## monoclinic zirconium dioxide (No. 14), Sn_Zr, in its lowest form at each charge
HSE06 results
remark: the supercell may bias an open shell's anisotropy; not checked against measurements
rate of change of the formation energy with equibiaxial tensile strain in (001), charge +1, Fermi level at the top of the valence band: 33 meV/%
strain derivative of the defect formation energy under uniaxial tension along [100], charge state +1, Fermi level at the VBM: 7 meV/%

## alpha-aluminum oxide (No. 167), (V_Al + V_O) complex, in its lowest form at each charge
DD-r²SCAN results
remark: the supercell may bias an open shell's anisotropy; not checked against measurements
rate of change of the formation energy with equibiaxial tensile strain in (001), charge +1, Fermi level at the top of the valence band: -32 meV/%
minimum ∂E_form/∂ε over orientations, uniaxial tension along [100] with lateral relaxation, charge state +1, Fermi level at E_v: -42 meV/%
strain coefficient of the formation energy (tension positive) for uniaxial loading along [100] with free lateral relaxation, most positive over orientations, charge +1, Fermi level at E_V: 17 meV/%

## bixbyite indium(III) oxide, V_O, in its lowest form at each charge
DD-r²SCAN results
remark: the supercell may bias an open shell's anisotropy; not checked against measurements
biaxial strain coefficient of the defect formation energy ((001) plane, tensile positive), lowest value over all orientations, charge state +1, Fermi energy at the valence-band edge: -23 meV/%
largest (most positive) strain derivative of the formation energy among defect orientations, (001) biaxial tension, charge state +1, Fermi level at the valence band maximum: -17 meV/%
minimum ∂E_form/∂ε over orientations, uniaxial tension along [110] with lateral relaxation, charge state +1, Fermi level at E_v: -27 meV/%
strain coefficient of the formation energy (tension positive) for uniaxial loading along [110] with free lateral relaxation, most positive over orientations, charge +1, Fermi level at E_V: 10 meV/%

## β-gallium(III) oxide (No. 12), (Li_Ga + N_O) complex, in its lowest form at each charge
DD-r²SCAN results
remark: the supercell may bias an open shell's anisotropy; not checked against measurements
rate of change of the formation energy with equibiaxial tensile strain in (001), charge +2, Fermi level at the top of the valence band: -127 meV/%
strain derivative of the defect formation energy under uniaxial tension along [100], charge state +2, Fermi level at the VBM: -68 meV/%